DFT results

At the HSE06 level, N incorporated on the O sublattice next to Mg incorporated on the Si sublattice in α-quartz silica (P3_221) (charge -1, spin 1, about C1 symmetry, nucleus: O with 2 Si at 1.60 to 1.62 Å, 2.69 Å from the atom with the most spin) shows a PAW-sphere p spin population of the atom of 0.029 electrons.
According to r²SCAN, an O atom (neighbours Ga at 1.94 Å (which has 3 O), Ga at 1.97 Å (5 O), In at 2.22 Å (6 O), In at 2.34 Å (5 O); 2.84 Å from the defect) at an O vacancy (charge +1; the missing O was bonded to 1 In and 2 Ga; nearest metals Ga at 1.5 Å, Ga at 2.5 Å, In at 2.6 Å, In at 3.4 Å and Ga at 3.6 Å) in In-Ga-O in the amorphous phase (In:Ga at. ratio 1:5) (remark: a learned potential made the glass; this form is never the stable one in HSE06) has a s-channel spin population in the atom's projector augmented-wave sphere of 0.008 electrons and an atomic p spin population (PAW sphere) of 0.043 electrons.
Measurements on IrO2 (P42/mnm) find a formation enthalpy of -241.5 kJ/mol (298 K). According to RPBE on r²SCAN geometries, IrO2 (iridium oxide) (P4_2/mnm) has a ΔH_f of -0.61 eV atom⁻¹.
At the HISS level, O interstitial in amorphous In-Ga-Zn-O (In:Ga:Zn = 1:2:1) (at a site where it rests at charge 0 as a peroxide ion, with O bonded to In at 2.11 Å, Zn at 2.11 Å, and O bonded to Ga at 1.85 Å, In at 2.32 Å) (remark: a learned potential made the glass; not checked against measurements, and a related check on crystals missed; one site in one model) shows a (2−/0) level's depth below the conduction band minimum of 1.85 eV and a (2−/0) level relative to the valence band maximum of 1.97 eV.
According to ωB97X-D3(BJ), gaseous AlF3(C2H4)⁻ (doublet, rearranged, anion of: (ethylene)trifluoroaluminium) has a zero-point vibrational energy of 1.568 eV.
According to LAK on r²SCAN geometries, a Zn atom (bonded to 5 O at 1.94 to 2.34 Å) in amorphous In-Ga-Zn-O (In:Ga:Zn = 4:1:1) (defect-free, melt-quenched sample 4) (remark: such values missed their lab check; a learned potential made the glass) has a ⁶⁷Zn NMR quadrupolar coupling parameter C_Q of 14.0 MHz.
According to r²SCAN + one-dimensional multiphonon theory with HSE06 coupling, P on Si's site next to interstitial H in β-Si3N4 (P63/m) (net spin 1 μB at charge +1 and 0 μB at charge 0) (remark: it has rearranged away from the named sites; one charge is never the lowest (negative U); from an extrapolated curve; such values missed their lab check badly, and real capture can be far faster) has a direct non-radiative multiphonon capture cross-section for holes at 300 K, defect initially in charge state 0 of 6.3e-16 cm².
According to ωB97M-V//ωB97X-D3(BJ), the gas-phase dissociative electron attachment e⁻ + ScCl3(NHMe2) → ScCl3⁻ + HNMe2 (remark: not checked against measurements) has a thermochemical threshold E_th(0 K) of -0.12 eV.
At the PBEsol level, the bcc Mo(110) / 4 atomic planes of hcp Ti(0001) / hcp Ru(0001) junction (stack listed bottom to top, 11:10:12 surface unit cells, maximum strain 3.6%, twist between close-packed rows of successive crystals 0° then 28°) (remark: the same calculation in r2SCAN missed its lab check; an idealized interface) shows a work of adhesion (between the lower Mo and the Ti) of 5.06 J/m² and an adhesion energy of the Ti/upper Ru interface of 5.37 J m⁻².
According to HSE06-D3//r²SCAN+rVV10, adsorbed SF6 on clean MgO(100) (non-dissociative adsorption, θ = 0.71 nm⁻²) (remark: not checked against measurements) has an adsorption energy E_ads (negative = exothermic) of -0.32 eV.
According to harmonic transition-state theory on RPBE//rev-vdW-DF2, the elementary step Al(C2H5)3Cl* → Al(C2H5)2Cl* + C2H5* on Al3Sc(111) with mixed Al/Sc termination has a lg(k_fwd/s⁻¹) at 200 °C of 6.9, a lg(k_fwd/s⁻¹) at 300 °C of 7.9, a lg(k_fwd/s⁻¹) at 400 °C of 8.6 and a log10 of the site-normalized backward rate constant in s⁻¹ at unit coverages, 300 °C of 4.5.
At the r²SCAN level, an O atom (bonded to 1 In and 2 Ga at 1.86 to 2.15 Å) in amorphous In-Ga-Zn-O (In:Ga:Zn = 2:3:1) (defect-free, melt-quenched sample 2) (remark: such values missed their lab check; a learned potential made the glass) shows an oxygen-17 quadrupolar coupling C_Q of 5.16 MHz and an asymmetry parameter η of the electric field gradient tensor of 0.29.
At the HSE06+D3(BJ)//r²SCAN+rVV10 level, Rh_6/m-HfO2(-111) (clean surface) (adsorption only, no surface reaction) (remark: the same calculation in r2SCAN+rVV10 missed its lab check) shows an energy of the heaped or upright form less the flat-lying form of -0.83 eV.
At the ωB97M-V/SMD//B3LYP-D4 level, the aqueous cleavage of the Si-O bond of Si(CH=CH2)(OH)2-OSiH3 (a cluster model of a low-k film or a silane's monolayer) by F⁻ (3 additional explicit H₂O, etchant at 1 mol L⁻¹, associative reaction path) (remark: this method missed its lab check) shows a gas-phase electronic energy component of the Gibbs free energy of activation at 25 °C of -99.4 kJ/mol, an implicit solvation contribution to the free energy barrier at 25 °C of 79.5 kJ/mol, a zero-point vibrational energy (ZPVE) contribution to the Gibbs energy of activation at 25 °C of 16.5 kJ/mol, a thermal enthalpy correction to ΔG‡ (excluding ZPE) at 25 °C of -6.6 kJ/mol and an entropic contribution (−TΔS‡) to the Gibbs free energy of activation at 25 °C of 70.0 kJ/mol.
According to rev-vdW-DF2//r²SCAN+rVV10, the removal of one surface atom as H2O(g) on structurally rearranged OH-functionalized amorphous InGaZnO4 that has adsorbed 0.9 HCl molecules per square nanometer (simulation cell with a 1.16 nm² cross-section parallel to the surface) (remark: not checked against measurements; a rebuilt layer, which a real surface needn't reach; an upper bound; one patch of a glass that a learned potential made) has an E_removal (easiest site found, any ligands from the surface) of 0.99 eV.
According to optB86b-vdW, a 3-monolayer-thick WSe2 film stacked AbA/BcB/AbA (stacking written from the bottom layer up, anion sites capitalized) (remark: not checked against measurements) has a lattice constant (fixed at the monolayer value) of 3.297 Å, an interlayer E_bind (per interface) of 24.75 meV/Å^2, an out-of-plane potential difference (top minus bottom, in vacuum) of 0.0 mV and an out-of-plane 2D polarisation (positive upwards) of 0.000 pC/m.
According to HSE06 (partly with r²SCAN force constants) + T-matrix and Boltzmann transport, Er incorporated on the Ga sublattice in wurtzite gallium nitride (P6_3mc) (neutral defect, directionally averaged) (remark: the same calculation in r2SCAN missed its lab check; from a small supercell, whose images affect the defect strongly) has a κ_ph (T = 300 K, n_def = 1 × 10¹⁷ cm⁻³) of 237 W m-1 K-1, a 300 K lattice thermal conductivity at a defect density of 1E18 cm-3 of 229 W m-1 K-1, a 300 K lattice thermal conductivity at a defect density of 1E19 cm-3 of 188 W m-1 K-1, a κ_L at 300 K with 1 × 10²⁰ defects/cm³ of 100 W m-1 K-1 and a κ_lat(300 K) at a defect concentration of 1×10²¹ cm⁻³ of 32.8 W m-1 K-1.
According to ωB97M-V/SMD//B3LYP-D4, the aqueous cleavage of the Hf-O bond of Hf(OH)3-OHf(OH)3 (a cluster model of HfO2) by HF2⁻ (2 further explicit waters, etchant at 1 mol/L, a path on which the metal first binds the new group) (remark: this method missed its lab check; includes the metal's uptake of water; the metal may hold too few waters; forms with a further bridge, which can be much lower, were left out) has a ΔG of INT3 vs. separated reactants (bond intact, new ligand other than H2O on the metal, 25 °C) of -177.1 kJ/mol, a ΔG‡ of TS4 (Hf–O bond scission) measured from the separated reactants at 25 °C of -113.9 kJ/mol and a relative Gibbs energy of the post-reaction complex (25 °C, separated reactants as zero) of -127.6 kJ/mol.
At the ωB97M-V/SMD//B3LYP-D4 level, the aqueous cleavage of the Ta-O bond of TaO(OH)2-OTaO(OH)2 (a cluster model of Ta2O5) by HF2⁻ (3 further explicit waters, etchant at 1 mol/L, a path on which the metal first binds the new group) (remark: this method missed its lab check; rough, as its top isn't a saddle; the metal has fewer neighbors than in many solids, so may react far more easily than its film; the metal may hold too few waters; ωB97M-V's barriers on metals are below measured ones; forms with a further bridge, which can be much lower, were left out) shows a ΔG‡(25 °C, largest rise from reactants or any earlier minimum) of 87.3 kJ/mol and a log10 of the Eyring rate constant per bond (s⁻¹) at 25 °C and 1 M etchant of -2.5.
According to r²SCAN with half a core hole, an O atom (of a hydroxyl; neighbours In at 2.19 Å (which has 6 O), In at 2.29 Å (6 O), In at 2.33 Å (6 O); H at 0.992 Å; 0.99 Å from the defect) at interstitial H (charge +1; as a hydroxyl; nearest metals In at 2.7 Å, In at 2.8 Å, In at 2.8 Å, In at 3.0 Å and In at 3.0 Å) in In-Ga-O in the amorphous phase (In:Ga at. ratio 3:1) (remark: such values missed their lab check; a learned potential made the glass; includes a lasting rearrangement of the glass) has a change in oxygen K-edge X-ray absorption onset energy from that of the same atom without the defect of 1.15 eV and an O K-edge absorption centroid shift relative to the same atom without the defect of 1.17 eV.
According to optB86b-vdW, multilayer MoS2 (N = 5) with layer sequence AbA BcB AbA BaB AcA (stacking written from the bottom layer up, anion sites capitalized) (remark: not checked against measurements) has a calculated E_gap of 0.97 eV.
At the ωB97M-V/SMD//B3LYP-D4 level, hydrolytic Si–O bond cleavage in the titanium silicate cluster Si(OH)3-OTi(OH)3 with aqueous H3O⁺ as the acid (3 additional explicit H₂O, etchant at 1 mol L⁻¹, associative reaction path) (remark: this method missed its lab check; includes the metal's uptake of water; the metal may hold too few waters; forms with a further bridge, which can be much lower, were left out) shows a relative electronic energy of the product complex (separated reactants set to zero) of -60.2 kJ/mol.
At the r²SCAN-D4//ωB97X-D3(BJ) level, the electron-induced heterolytic cleavage TaCl3I → TaCl2I⁺ + Cl⁻ in the gas phase (remark: not checked against measurements) shows a thermochemical threshold E_th(0 K) of 8.19 eV.
According to r²SCAN+rVV10 on rescaled rev-vdW-DF2 geometries, S in place of one Si atom 0.5 Å below the Si-terminated tetragonal WSi2(112) surface (S relaxes off the site) (remark: the same calculation in rev-vdW-DF2 missed its lab check on pure metals; metastable, as a structure with a displaced host atom lies lower) has an E_sub (S from H2S(g) − H2(g), Si to Si(s)) of -0.70 eV and an impurity segregation energy, E(this site) − E(same site type 4.4 Å deep) of -1.92 eV.
According to transition-state theory on rev-vdW-DF2//r²SCAN+rVV10, methanesulfonic acid adsorbed on bare W(110) (1.13 nm² cell) (remark: this method missed its lab check on desorption; a lower, reacted state exists) has an Arrhenius activation energy for molecular desorption (250 °C) of 0.99 eV, a log10 k_des (k_des in s⁻¹) for desorption of the intact molecule at 150 °C of 5.5, a log10 k_des (k_des in s⁻¹) for desorption of the intact molecule at 250 °C of 7.7, a log10 k_des (k_des in s⁻¹) for desorption of the intact molecule at 350 °C of 9.2 and a log10 k_des (k_des in s⁻¹) for desorption of the intact molecule at 450 °C of 10.3.
At the HSE06 level, a vacancy of Ge next to interstitial H in diamond-cubic Ge (Fd-3m) (at the measured lattice, charge -3, C3v symmetry, local vibrational mode: the highest of 2, mainly a stretch of Ge-H) (remark: the cell may be too small) shows a harmonic frequency calculated in the 64-atom host supercell with one k-point of 1980 cm^-1.
According to ωB97X-V, vapor-phase BH3 addition to MoOCl3 producing MoH(BH2O)Cl3 has a Hirshfeld (stockholder) charge of molybdenum in the product of 0.67 e and a Hirshfeld (stockholder) charge of boron in the product of 0.23 e.
At the harmonic transition-state theory on optB88-vdW//rev-vdW-DF2 level, scission of SiH3Cl* into SiH2Cl* and H* on the (100) face of the δ phase of Ni2Si terminated by Ni (axes b < a < c) (remark: the same calculation in rev-vdW-DF2 missed its lab check on barriers; it probably has a faster way to split) shows a lg(k_fwd/s⁻¹) at 200 °C of 12.8, a lg(k_fwd/s⁻¹) at 300 °C of 12.9, a lg(k_fwd/s⁻¹) at 400 °C of 12.9, a log10 of the site-normalized backward rate constant in s⁻¹ at unit coverages, 300 °C of 10.4 and a log10 of the reactive uptake coefficient per gas-surface collision at T = 300 °C of 0.0.
According to PBE0-D3(BJ)/SMD//B3LYP-D4 with no outer waters, the aqueous conversion of [WO2(OH)2(H2O)2] and C3H6O3 into [WO(C3H4O3)(OH)2(H2O)] with elimination of 2 H2O (ligand, in any protonation state: L-lactate) (remark: not checked against measurements, and ωB97M-V/SMD's mean absolute error on binding constants is 8.1 log units) has a decadic logarithm of K_eq at 25 °C of 5.2.
At the RPBE level, a single Ir atom adsorbed on Cu(111) at a biaxial strain of −3% (remark: not checked against measurements) shows a minimum activation energy for surface diffusion by hopping of 0.103 eV.
At the r²SCAN-D4//PBE0-D3(BJ) level, the gas-phase reaction CH3CH2CHCH2 → CH3CHCHCH2 + H (remark: not checked against measurements) shows a reaction enthalpy Δ_rH at T = 298 K of 321.2 kJ/mol.
According to RPBE, a single H adatom on uncoated TiN(100) (remark: the same calculation in r2SCAN+rVV10 missed its lab check on barriers; the program warned about an electronic state) has a minimum activation energy for surface diffusion by hopping of 0.561 eV.